Computed values

| formula | space group | method | v_t (polycrystal) [km s⁻¹] | Debye temperature from elastic constants [K] |
|---|---|---|---|---|
| orthorhombic Bi2SeSI2 | Pmc21 | LDA | 1.269 | 135.7 |
| monoclinic Sc4Fe3CoRh4 | P2/m | PET-OMat-S (machine-learned potential) | 2.779 | 370.7 |